1. C1 Cd2 Sc2 (space group R-3m): DFT-r2SCAN ΔH_f -0.46 eV/atom
2. Bi1 Br1 Mg1 Se2 (space group C2/m): PET-OMat-S (machine-learned potential) ΔH_f -0.90 eV/atom
3. Mo2 Pd1 Si3 (space group Amm2): SevenNet-l3i5 (machine-learned potential) ΔH_f -0.33 eV/atom
4. Ni5 Pd1 Ti2 (space group I4/mmm): DFT-r2SCAN ΔH_f -0.45 eV/atom
5. Y2B2O4SeS (space group Cm): DFT-r2SCAN ΔH_f -2.75 eV/atom
6. Ag1 Au2 Cu1 (space group P4/mmm): AM05 ΔH_f -0.06 eV/atom
7. Na3 Sb1 Te3 (space group R3m): DFT (LDA) ΔH_f -0.56 eV/atom
8. In1 Pt1 Ti1 Zn1 (space group F-43m): optB88-vdW ΔH_f -0.41 eV/atom
9. Hf1 La1 O6 Ta1 (space group P42nm): BLYP (remark: doubtful: it includes the strain energy of another functional's geometry) ΔH_f -3.43 eV/atom
10. Lu3CuAg2O6 (space group C2/m): SevenNet-0 (machine-learned potential) ΔH_f -2.40 eV/atom
11. Al6 Co1 Pt4 Rh1 (space group I4/mmm): DFT-PBEsol ΔH_f -0.90 eV/atom
12. SrCu2Cd (space group R-3m): MACE-MPA-0 (machine-learned potential) ΔH_f -0.10 eV/atom